Calculated properties

tetragonal FeGa₂Se₄ in I4̄, no. 82 / r2SCAN meta-GGA / enthalpy of formation: -0.61 eV/atom
monoclinic P₃RuSi₃ in Cm, no. 8 / r2SCAN meta-GGA / calculated E_g: 0.00 eV